Calculations on Bi on Y's site in cubic Y2O3 (space group Ia-3) (in its lowest form at each charge) with DD-r2SCAN (remark: not checked against measurements) yield a relaxation volume for q = +2, EF at the VBM of -3.5 Å³, a relaxation volume for q = +2, EF at the CBM of 5.8 Å³, a ∂E^f/∂ε_biax, (001) plane, tensile ε > 0, q = +2, EF = VBM of 34 meV/%, a rate of change of the formation energy with uniaxial-stress tensile strain along [110], q = +2, Fermi energy at the valence band edge, lowest value over orientations of 5 meV/% and a strain coefficient of the formation energy (tension positive) for uniaxial loading along [110] with free lateral relaxation, most positive over orientations, charge +2, Fermi level at EV of 23 meV/%. Calculations on the gas-phase abstraction pathway from Hf(CH3O)4 + NH2 to Hf(CH3O)3(HCHO) + NH3 with r2SCAN-D4//ωB97X-D3(BJ) (remark: the same calculation in ωB97M-V missed its lab check on activation energies) yield a Δ‡H at 298 K (doublet PES, referenced to separated reactants) of -45.0 kJ/mol. With r2SCAN+rVV10 on rescaled r2SCAN geometries, we obtain for Br at an interstitial site in AlCo (space group Pm-3m) (most favorable position, Br surrounded by 4 Co and 2 Al atoms, with respect to Br in gaseous Br2) (remark: not checked against measurements; run without spin, though r2SCAN would give the crystal moments; the small cell strains the interstitial, raising its energy) a solution energy E_sol excluding zero-point energy of 10.40 eV and a solution energy with zero-point vibrational energy (ZPVE) evaluated at the r2SCAN level of 10.44 eV. Calculations on c-C(CH2CH3)CH2CH2CH2CH on CoSi2(110) with mixed Co/Si termination with optB88-vdW//rev-vdW-DF2 (remark: the same calculation in rev-vdW-DF2 missed its lab check on binding energies) yield a free energy of adsorption with harmonic vibrational contributions at 200 °C and 10 Pa of 0.12 eV, a free energy of adsorption with harmonic vibrational contributions at 300 °C and 10 Pa of 0.41 eV and a free energy of adsorption with harmonic vibrational contributions at 400 °C and 10 Pa of 0.70 eV. With RPBE + transition-state theory with r2SCAN vibrations, we obtain for an isolated Zr adatom on C49-type ZrSi2(130) with Si termination (non-reconstructed surface, lowest-γ termination) (remark: the same calculation in r2SCAN missed its lab check on pure metals' adatoms; its lowest form is Si vacancy plus Si adatom plus Zr adatom; a lower path may exist; may depend on the cell's size; uses lower magnetic states in which it wasn't relaxed; this ideal face wouldn't be stable in equilibrium) a log10 D_defect (cm²/s) at 300 °C, ⊥ [001] of -21.7, a log10 of the mass-transfer surface diffusivity δs·Ds in cm^3/s across [001] at 100 °C, stoichiometric composition of -62.1, a log10 of the mass-transfer surface diffusivity δs·Ds in cm^3/s across [001] at 300 °C, stoichiometric composition of -43.1 and a log10 of the mass-transfer surface diffusivity δs·Ds in cm^3/s across [001] at 400 °C, stoichiometric composition of -37.8. Calculations on Gd on Al's site in Al2SbAs (space group P-4m2) (an ordered alloy, in the growth that favours it most, with chemical potentials relative to the elements of -2.43 eV for Gd and 0 eV for Al) with r2SCAN+rVV10 with HSE06 band edges (remark: the defect may not keep this charge in a larger cell; the guest's 4f shell is frozen; not checked against measurements) yield a defect formation energy ΔHD,q (q = +1, EF = EV) of 2.44 eV and a defect formation energy ΔHD,q (q = -1, EF = EV) of 3.90 eV. With r2SCAN+rVV10, we obtain for sphalerite-type GaN with As on 4.17% of the anion positions (Ga48N46As2 supercell, cell shape and volume relaxed to zero stress) (remark: the same calculation in HSE06 missed its lab check) a theoretical VBM–CBM gap (counting any defect levels) of 1.7 eV. Calculations on C substituting for N neighboring Mg substituting for B in h-BN (space group P6_3/mmc) (at the measured lattice, charge +1, spin 1/2, about Cs symmetry, nucleus: N with 2 B at 1.44 Å and 1 Mg at 2.01 Å, with the most spin, mean of 2 alike) with HSE yield a ¹⁴N isotropic hyperfine coupling constant of 51.0 MHz, a nitrogen-14 anisotropic hyperfine parameter (A∥ − a)/2 of 24.6 MHz, a ¹⁴N quadrupole coupling constant e²qQ/h of 2.63 MHz, a η_EFG of 0.45, an atomic spin population (Voronoi partitioning) of 0.477 electrons and a l = 0 projected spin population in the atom's PAW sphere of 0.024 electrons.